Simulation summary

Task: estimate the HSE06+D3(BJ) result for TiMo3Se8 [P-6m2].
Answer: density of states within about 0.4 eV of the Fermi level 0.086 states/eV per atom

Task: estimate the DFT-PBEsol result for neutral antisite iridium on the yttrium sublattice in CaYIr$_{4}$ [#216] (24-atom supercell).
Answer: density of states within about 0.4 eV of the Fermi level 0.862 states/eV per atom

Q: What does r2SCAN+SOC give for Ti$_{3}$Ta$_{4}$VC$_{4}$ [#156]?
A: The density of states within about 0.4 eV of the Fermi level is 0.576 states/eV per atom.

Task: estimate the DFT (LDA) result for boron on the nitrogen site (site 1 of 2) in beta-chromium heminitride (16.7% B doping).
Answer: density of states within about 0.4 eV of the Fermi level 1.091 states/eV per atom

Task: estimate the DFT-PBEsol result for Zr substituting for Cu in Sr2CuO3 [Immm] (1 in 5).
Answer: density of states within about 0.4 eV of the Fermi level 0.247 states/eV per atom

Q: What does DFT-r2SCAN give for neutral antisite zirconium on the platinum sublattice in Zr$_{2}$PtPdCu$_{2}$In$_{2}$ [#115] (32-atom supercell)?
A: The density of states within about 0.4 eV of the Fermi level is 0.519 states/eV per atom.

Task: estimate the DFT-PBEsol result for lead on the titanium site (site 2 of 4) in Ti$_{4}$CrCN$_{4}$ [#160] (1 out of 16).
Answer: density of states within about 0.4 eV of the Fermi level 0.411 states/eV per atom, spin polarisation near the Fermi level 2.96 %, net spin moment of the cell 8.317 μB and largest spin moment on one atom 1.991 μB

Task: estimate the DFT-r2SCAN result for neutral antisite tantalum on the ruthenium sublattice (site 2 of 3) in Ti$_{2}$Ta$_{2}$Ru$_{3}$Cu [#160] (32-atom supercell).
Answer: density of states within about 0.4 eV of the Fermi level 0.535 states/eV per atom